First-principles data

When Mg substituting for Al at the Σ5 (310)[001] symmetric tilt grain boundary in CsCl-type RhAl (one solute atom per 0.84 nm²) is calculated with RPBE (remark: not checked against measurements), the energy change on moving the solute from a substitutional site in bulk RhAl to the most stable segregation site is -0.10 eV.
When the reaction Ir(hfac)(CO)2* → Ir(CF3C(O)CC(CF3)O)(CO)2* + H* on Ir(211) precovered with 5.5 CH3 per nm² (1.82 nm² cell, hfac: hexafluoroacetylacetonate) is calculated with RPBE//rev-vdW-DF2, the TS energy vs. gas-phase reactant is 1.43 eV and the transition-state energy relative to that on the clean surface, both referenced to the gas phase is 1.38 eV.
We ran DD-r2SCAN on a zinc-on-zirconium substitution in baddeleyite (zirconium(IV) oxide) (net spin 0 μB at charge 0 and 1 μB at charge -1) (remark: one charge is never the lowest (negative U); from an extrapolated curve; such values missed their lab check) and found that its lattice relaxation energy in charge state 0, starting from the relaxed structure of charge state -1 is 3.94 eV.
When the metal atom (of those within 4 Å) whose 1s level changes most at interstitial H (charge +1) in amorphous InGaZnO<sub>4</sub> quenched at 3 K/ps is calculated with DFT (r2SCAN) (remark: such values missed their lab check; a learned potential made the glass; most sites include a lasting rearrangement of the glass), the magnitude of the ⁶⁷Zn quadrupole coupling constant C_Q, averaged over 7 sites where the metal is Zn is 25.4 MHz, the minimum absolute nuclear quadrupole coupling constant C_Q of zinc-67 among 7 sites where that atom is zinc is 16.9 MHz, the upper end of the range of ⁶⁷Zn C_Q magnitudes across 7 sites occupied by zinc is 43.7 MHz and the 1σ width of the distribution of zinc-67 quadrupolar coupling (C_Q) magnitudes over 7 Zn sites is 8.9 MHz.
When wurtzite ZnO with Na on 16.7% of the cation sites and B on 16.7% of the cation sites (stress-free, one quasi-random Zn32Na8B8O48 cell) is calculated with DFT (LDA) (remark: not checked against measurements), the a is 3.158 Å and the lattice parameter c is 5.073 Å.
We ran DFT (r2SCAN) on SiC (space group F-43m) (in biaxial tension in (100), equal strains in the plane, free along its normal) and found that its relative volume change at 0.8% biaxial strain is 1.1 %, its relative volume change at 2% biaxial strain is 2.7 %, its relative volume change at 4% biaxial strain is 5.2 %, its relative volume change at 6% biaxial strain is 7.7 %, its relative volume change at 8% biaxial strain is 10.1 % and its relative volume change at 10% biaxial strain is 12.4 %.
We ran B2GP-PLYP-D3(BJ)//ωB97X-D3(BJ) on the gas-phase dissociative ionization e⁻ + NiF(iPr-amd) → NiF⁺ + iPr-amd + 2 e⁻ (iPr-amd: N,N'-diisopropylacetamidinato) (remark: not checked against measurements) and found that its thermochemical onset at 0 K is 13.29 eV.
When O diffusion along the Σ5(310)[001] symmetric tilt GB in bcc Ta is calculated with RPBE (remark: the same calculation in r2SCAN missed its lab check), the substitutional O energy relative to the most stable O site there is 0.69 eV and the energy of O in the interstitial position above its ground-state configuration there is 0.00 eV.
When Ge substituting for one Si atom at a depth of 5.1 Å in Si/Ti-terminated Ti<sub>5</sub>Si<sub>3</sub>(0001) is calculated with r2SCAN+rVV10 on rescaled rev-vdW-DF2 geometries (remark: the same calculation in rev-vdW-DF2 missed its lab check on pure metals; the slab may have a lower magnetic state; run without spin, though it may be magnetic), the substitution energy E<sub>sub</sub> (Ge on the Si site, elemental solid reference states) is 0.11 eV.
When Ta–O bond cleavage in TaO(OH)<sub>2</sub>-OTaO(OH)<sub>2</sub> (a cluster model of Ta<sub>2</sub>O<sub>5</sub>) by HCl in aqueous solution (3 further explicit waters, etchant at 1 mol/L, its parts already together, a path on which the metal first binds the new group) is calculated with PBE0-D3(BJ)/SMD//B3LYP-D4 (remark: this method missed its lab check; the change with temperature is unreliable; rough, as its top isn't a saddle; the metal has fewer neighbors than in many solids, so may react far more easily than its film; the metal may hold too few waters; ωB97M-V's barriers on metals are below measured ones; forms with a further bridge, which can be much lower, were left out), the log10 of the Eyring rate constant per bond (s⁻¹) at 80 °C and 1 M preassociated etchant is 4.0.
When CuI* → Cu* + I* on θ-CuAl<sub>2</sub>(001) (Al-terminated) with 6.8 CH<sub>3</sub>/nm² preadsorbed (1.46 nm² cell) is calculated with harmonic transition-state theory on rev-vdW-DF2 (remark: this method missed its lab check on clean surfaces' barriers; the surface itself rearranges; the layer rearranges into a higher form than its reference, and a lower one may exist; no saddle, as the path falls straight to the products), the log10 of the forward rate constant in s⁻¹ at 200 °C is 10.4, the log10 of the forward rate constant in s⁻¹ at 300 °C is 10.7, the log10 of the forward rate constant in s⁻¹ at 400 °C is 10.8 and the log10 of the probability of reaction per impinging gas molecule at 300 °C, provided the layer does not block it is 0.0.
We ran DFT (LDA) on perovskite CaTiO3 with 1 Zn for Ti and 2 Ta for Ti in 8 formula units (lowest arrangement found, stress-free, space group P1, pseudocubic axes a ≤ b ≤ c) (remark: not checked against measurements; the cell is polar, so this may be a frozen ferroelectric's response; includes local shifts around the defects) and found that its polarization P from ionic displacements and formal charges is 3.7 μC/cm².
We ran r2SCAN+rVV10 on the band of the Si-H stretch of SiH3 bonded to Si (the higher in wavenumber of 2 such; 2 modes per cell) at the reacting site after the step Si2H6(g) → Si2H5* + H* (at the two atoms of one dimer (bare Si and bare Si)) on clean Si<sub>0.5</sub>Ge<sub>0.5</sub>(001)-2×1 (2.5 nm² cell) (remark: the product may have lower forms) and found that its average interatomic distance in the bonds that stretch is 1.485 Å and its axial component of the bond's Cartesian interatomic force constant is 16.6 eV/Å².
When the reaction 3 Al(C2H5)3(g) + 1/2 [NiCl2]2(g) → NiAl(s) + 2 Al(C2H5)2Cl(g) + 5/2 C2H4(g) + 5/2 C2H6(g) is calculated with RPBE//rev-vdW-DF2 (remark: this method missed its lab check, putting depositions too far uphill), the ZPE-uncorrected reaction energy (electronic energies only) is -4.38 eV, the free energy of reaction, ΔG<sub>r</sub>, at 200 °C and a partial pressure of 1 bar for each gas is -6.37 eV, the free energy of reaction, ΔG<sub>r</sub>, at 300 °C and a partial pressure of 1 bar for each gas is -6.76 eV and the free energy of reaction, ΔG<sub>r</sub>, at 400 °C and a partial pressure of 1 bar for each gas is -7.14 eV.
We ran rev-vdW-DF2 on atomic O adsorbed on Rh(211) precovered with 1.7 (MeCp) per nm² (1.78 nm² cell) (remark: the layer has a lower arrangement that the search missed) and found that its Bader charge on the adsorbate (net) is -0.79 e, its work function change upon adsorption, ΔΦ is 0.04 eV and its highest adsorbate normal-mode frequency (harmonic approximation) is 462 cm⁻¹.
When an O atom (bonded to 2 In and 1 Ga; 1.80 Å from the defect) at interstitial H (charge +1; as a hydroxyl; nearest metals Ga at 2.5 Å, In at 2.7 Å, In at 2.9 Å, Zn at 3.1 Å and Ga at 3.1 Å) in non-crystalline In–Ga–Zn oxide with [In]:[Ga]:[Zn] = 2:3:1 is calculated with DFT (r2SCAN) (remark: such values missed their lab check; a learned potential made the glass; the sign means little, as η is near 1), the ¹⁷O C_Q is 3.90 MHz and the asymmetry parameter of the nuclear quadrupole interaction is 0.98.
We ran DFT (r2SCAN) on an In atom (bonded to 6 O; 3.37 Å from the defect) at an O vacancy (charge +2; the missing O was bonded to 3 In; nearest metals In at 2.0 Å, In at 2.1 Å, In at 2.2 Å, In at 3.4 Å and In at 3.6 Å) in glassy In<sub>2</sub>O<sub>3</sub> (remark: not checked against measurements; a learned potential made the glass; without the cell's charged background, about 0.2 eV higher per unit of positive charge; with the core hole its sign may differ) and found that its initial-state ΔBE(In 1s) vs. the In mean in the defect-free film is -0.21 eV and its initial-state In 1s core-level binding energy shift relative to the same atom in the defect-free structure is 0.04 eV.
We ran hybrid DFT (HSE06) on substitutional rhodium in diamond (carbon) (net spin 1 μB at charge 0 and 0 μB at charge -1) (remark: the spin is unsure; other motions may carry the capture; the carrier changes its orbital on the way; such barriers missed their lab check, and real ones can be far lower) and found that its activation barrier for capture of an electron at charge 0, Marcus model is 0.53 eV.
We ran HSE06 ΔSCF on r2SCAN+rVV10 geometries on a surface F atom (bonded to 3 Zn; 1.2 Å below the adsorbate-free surface's top heavy atom) beside reacted ClF3 (split into ClF2 (on O and Zn) and F (on Zn)) on fluorinated wurtzite ZnO(10-10) (F coverage 11.9 nm⁻²) (coverage 0.75 per nm²) (remark: its lab check passed, but had no case like this; the surface is metastable, as it has a lower form; other products may be lower) and found that its binding energy E<sub>b</sub> of the fluorine 1s level with respect to the vacuum level of the surface without adsorbates (calibrated to one measured line) is 691.38 eV.
When the reaction Y-O + NH3 → Y-NH2 + H-O of one molecule with one Y-O bond in Y<sub>2</sub>O<sub>3</sub> with an amorphous structure (at one 2.21 Å bond picked as typical, with the attacked Y bonded to 6 O, and the leaving O to 4 Y at angles of 94°, 106° and 132° to the bond, with the molecule beside it, before it reacts) is calculated with r2SCAN+rVV10 (remark: a learned potential made the glass; other bonds change too), the separation between the Y under attack and the departing O is 2.26 Å, the Y···N separation of the attacked centre and the guest molecule's N is 3.68 Å, the N–H distance (N from the molecule, H the transferred atom) is 1.06 Å and the interatomic distance between the departing O and the migrating H is 1.54 Å.
We ran PBEsol on HSE06 geometries on an indium–iron defect pair (In<sub>Ga</sub>–Fe<sub>Ga</sub>) in GaN (gallium mononitride) (charge +1, spin 2, about Cs symmetry, nucleus: Ga with 4 N at 1.93 to 1.99 Å, 3.16 Å from the atom with the most spin, mean of 2 alike) and found that its e²qQ/h for ⁶⁹Ga is 15.3 MHz and its site spin magnetisation (Voronoi-cell integration) is 0.010 electrons.
When SiH<sub>3</sub>N(CH<sub>3</sub>)<sub>2</sub> adsorbed on Si-terminated CoSi<sub>2</sub>(111) precovered with 0.7 iPr-dad per nm² (1.49 nm² cell, iPr-dad: 1,4-diisopropyl-1,4-diazabutadiene) is calculated with rev-vdW-DF2 (remark: it may split as it lands), the Bader charge on the adsorbate (net) is -0.06 e, the work function change upon adsorption, ΔΦ is -0.53 eV and the highest adsorbate normal-mode frequency (harmonic approximation) is 3022 cm⁻¹.
We ran LC-ωPBE-D3(BJ)/SMD//B3LYP-D4 on HF<sub>2</sub>⁻-mediated Zr–O bond scission in the ZrO<sub>2</sub> model cluster Zr(OH)<sub>3</sub>-OZr(OH)<sub>3</sub> in water (1 further explicit water, etchant at 1 mol/L, a path on which the metal first binds the new group) (remark: this method missed its lab check; the metal has fewer neighbors than in many solids, so may react far more easily than its film; the metal may hold too few waters; with so few waters the barrier may be far off; ωB97M-V's barriers on metals are below measured ones; forms with a further bridge, which can be much lower, were left out) and found that its maximum Gibbs energy rise from the reactants or any minimum to a later transition state at 25 °C is 56.1 kJ mol⁻¹ and its log10 of the reaction rate per bond in 1/s from the Eyring equation at 25 °C with 1 M etchant is 3.0.
When gaseous SiF2(NCO) (name: difluoro(isocyanato)silicon) is calculated with G0W0@ωB97X-D3(BJ)//ωB97X-D3(BJ) (remark: not checked against measurements), the binding energy of the occupied level numbered 7 from the HOMO, degenerate sets counted once is 16.9 eV, the binding energy of the occupied level numbered 8 from the HOMO, degenerate sets counted once is 17.0 eV, the binding energy of the occupied level numbered 9 from the HOMO, degenerate sets counted once is 17.0 eV, the binding energy of the occupied level numbered 10 from the HOMO, degenerate sets counted once is 18.0 eV, the binding energy of the occupied level numbered 11 from the HOMO, degenerate sets counted once is 18.1 eV and the binding energy of the occupied level numbered 12 from the HOMO, degenerate sets counted once is 18.9 eV.